* PtCu in Pmma: HSE06 volume 13.6 Å³/atom
* ZnHg2CdS4 in Cm, -1% uniaxial deformation along [100]: HSE06 volume 24.1 Å³/atom
* FeCeGe3 in I4mm, -1% uniaxial deformation along [001]: rSCAN volume 17.8 Å³/atom
* CoIr3 in P4/mmm: r²SCAN volume 13.5 Å³/atom